Simulation summary

Crystal, Symmetry, Case, Method, Remark, Result
a Si dangling bond (backed by three O) near the interface of SiO2 on Si(001) (model 4), -, "3.3 Å into the amorphous SiO2 from interface 1, total charge 0, reaction: Si• + HF → Si-F + H", HISS + transition-state theory with a kT/h prefactor, "one path at one site in one model; the released atom ends up bonded, not free; the reactants have a lower arrangement; not checked against measurements", base-10 logarithm of the zero-point-corrected forward rate in s⁻¹ at 125 °C 2.6; base-10 logarithm of the zero-point-corrected forward rate in s⁻¹ at 400 °C 7.0
near-interface O vacancy complexed with 2 H atoms at o-Hf0.5Zr0.5O2(100)/a-Al2O3, -, "within non-crystalline Al2O3, 0.7 Å from interface no. 1", HSE06, one site in one model; the passivant doesn't stay bonded at the defect; this method missed its lab check, "Fermi energy, from the orthorhombic Hf0.5Zr0.5O2 VBM, at which charge states +4 and +2 are equally stable 2.65 eV"
"Co(CO)4* → Co(CO)3* + CO* on the (100) face of CoSi, Co/Si-terminated, with 3.4 CO nm⁻² preadsorbed", -, 1.17 nm² of surface per periodic cell, harmonic transition-state theory on rev-vdW-DF2, "this method missed its lab check on clean surfaces' barriers; it may split as it lands; only an estimate, as no saddle converged; may be too fast, as any rise to the separated fragments isn't counted", log10 of the forward rate constant in s⁻¹ at 200 °C 12.4; log10 of the forward rate constant in s⁻¹ at 300 °C 12.6; log10 of the forward rate constant in s⁻¹ at 400 °C 12.7
surface reaction HCOOH* → CHOH* + O* on the (0001) face of ruthenium at an initial methylcyclopentadienyl (MeCp) coverage of 1.9 nm⁻², -, 1.59 nm² of surface per periodic cell, harmonic transition-state theory on optB88-vdW//rev-vdW-DF2, the same calculation in rev-vdW-DF2 missed its lab check on clean surfaces' barriers; an adsorbed state may be short-lived, "log10 of the site-normalized backward rate constant in s⁻¹ at unit coverages, 300 °C 2.1"
diamond-cubic Ge, Fd-3m, "Au on Ge's site, at the measured lattice, charge 0, spin 1/2, about Cs symmetry, nucleus: Ge with 3 Ge at 2.41 to 2.47 Å and 1 Au at 2.48 Å, 3.89 Å from the atom with the most spin", HSE06, "sensitive to the k-mesh; rough, as it's sensitive to the k-mesh; the isotropic part lacks core polarization", isotropic hyperfine coupling A_iso of the ⁷³Ge nucleus 5.74 MHz; ⁷³Ge anisotropic hf coupling A_aniso (A∥ = A_iso + 2A_aniso) 1.00 MHz
zinc oxide (ZnO), P6_3mc, "hexagonal wurtzite, hydrostatic pressure held at 4 GPa, stretched along [0001], other stresses kept at their hydrostatic values, stress and strain zeroed after pressurization", r²SCAN, -, "bond distance r_Zn–O (bond with the largest elongation, ε_tensile = 0%) 1.965 Å; bond distance r_Zn–O (bond with the largest elongation, ε_tensile = 1%) 1.966 Å; bond distance r_Zn–O (bond with the largest elongation, ε_tensile = 2.5%) 1.968 Å; bond distance r_Zn–O (bond with the largest elongation, ε_tensile = 5%) 1.974 Å; bond distance r_Zn–O (bond with the largest elongation, ε_tensile = 7.5%) 1.985 Å; bond distance r_Zn–O (bond with the largest elongation, ε_tensile = 10%) 2.006 Å"
alpha-alumina, -, "Ni_i, μ_tot(q = +1) = 1 μB, μ_tot(q = 0) = 0 μB", HISS, -, "mass-weighted lattice relaxation ΔQ between the +1 and 0 charge states 6.46 amu^½ Å; max. atomic displacement, +1/0 0.77 Å"
non-crystalline In-Ga oxide of metal composition In:Ga = 1:5, -, "Ga atom (bonded to 5 O; 3.59 Å from the defect) at interstitial H (charge -1; as H on metal; nearest metals Ga at 1.6 Å, In at 2.3 Å, Ga at 3.0 Å, In at 3.1 Å and Ga at 3.2 Å)", HSE06 on r²SCAN geometries, such values missed their lab check; a learned potential made the glass; usually not the lowest form at this charge, ⁷¹Ga NMR quadrupolar coupling parameter C_Q -13.2 MHz